Calculated properties

According to MACE-MPA-0 (machine-learned potential), HfWCN (P3m1) has a bulk modulus of 255 GPa.

According to DFT (r2SCAN), monoclinic As1 Lu1 O6 Sr2 (C2/m) has a bulk modulus of 167 GPa.

According to PET-OMAD-S (machine-learned potential), monoclinic B2 Cu2 S3 Se1 (C2) (C2 chemical order, 42% hetero-pairs) has a bulk modulus of 115 GPa.

According to DFT (PBEsol), MnPt3Ni12 (P4/mmm) has a bulk modulus of 224 GPa.

At the EAM (force field) level, orthorhombic Al3 Mo4 (Fmmm) (remark: doubtful: it relaxed to a cell whose proportions differ from the given one's by over 8%) shows a bulk modulus of 107 GPa.

According to rVV10, monoclinic Hf1 Te8 Ti1 Zr2 (P2/m) has a bulk modulus of 31 GPa.

At the SevenNet-0 (machine-learned potential) level, rhombohedral Co5 Cu3 (R-3m) shows a bulk modulus of 157 GPa.

According to PET-MAD-S 1.6 (machine-learned potential), tetragonal N5 Sn1 Y4 (I4/m) has a bulk modulus of 142 GPa.

At the r²SCAN+D3(BJ) level, C5H5I3GaN (P21/c) (on the lattice of C5H5Br3GaN) shows a bulk modulus of 23 GPa.

At the EAM (force field) level, tetragonal ordered Zr0.5Ti0.5Co (P42/mmc) shows a bulk modulus of 132 GPa.

According to hybrid DFT (HSE06), Ta5CoSi2 (P-4m2) has a bulk modulus of 213 GPa.

At the PET-OMat-S (machine-learned potential) level, AuAlS2 (P42/m) shows a bulk modulus of 7 GPa.

At the PET-OMat-S (machine-learned potential) level, orthorhombic C1 N3 Nb1 Zr3 (Amm2) shows a bulk modulus of 241 GPa.

According to DFT (PBEsol), hexagonal As1 C2 Mn4 Ni1 (P-6m2) has a bulk modulus of 177 GPa.

At the PET-OMAD-S (machine-learned potential) level, TaAg3 (Fm-3m) shows a bulk modulus of 155 GPa.

At the DFT (PBEsol) level, NaScSe2 (P63/mmc) shows a bulk modulus of 47 GPa.

At the DFT (r2SCAN) level, VPt3 (Pmmn) shows a bulk modulus of 272 GPa.

At the DFT (r2SCAN) level, monoclinic Lu1 Mg3 N3 O3 Y2 (C2/m) shows a bulk modulus of 162 GPa.

According to DFT (PBEsol), tetragonal Ba2 O1 Sr1 Tl1 (P4/mmm) has a bulk modulus of 37 GPa.

According to PET-OMat-S (machine-learned potential), Ca8InN4 (R-3m) has a bulk modulus of 26 GPa.

According to PET-MAD-S 1.6 (machine-learned potential), Hf2PdAs4 (P-4m2) has a bulk modulus of 122 GPa.

At the PET-OMat-S (machine-learned potential) level, Cr5Mo2 (I4/mmm) shows a bulk modulus of 204 GPa.

At the DFT (r2SCAN) level, rhombohedral C4 Hf1 Nb2 W1 (R3m) shows a bulk modulus of 312 GPa.

According to PET-OMat-S (machine-learned potential), hexagonal Ag2 Sr1 (P6/mmm) has a bulk modulus of 36 GPa.

According to vdW-DF-C09, SrCuZnGe2 (I-4m2) has a bulk modulus of 73 GPa.

At the PET-OMat-S (machine-learned potential) level, trigonal K2 Mn1 O8 Pb1 V2 (P-3m1) shows a bulk modulus of 64 GPa.

At the MEAM (force field) level, tetragonal Co1 Fe6 Mn1 (P4/mmm) shows a bulk modulus of 179 GPa.

According to DFT (PBEsol), Co2Al2Si (P-3m1) has a bulk modulus of 172 GPa.

At the PET-MAD-S 1.6 (machine-learned potential) level, Sc2Cu2Al (P4/mbm) shows a bulk modulus of 79 GPa.

At the hybrid DFT (HSE06) level, orthorhombic Cu1 Pd1 (Pmmn) (at the lattice parameters of PdAg) shows a bulk modulus of 46 GPa.

According to hybrid DFT (HSE06), orthorhombic Ga1 Nb1 O4 (Cmmm) has a bulk modulus of 210 GPa.

According to DFT (PBEsol), trigonal Al2 O6 Te1 (P-31m) has a bulk modulus of 235 GPa.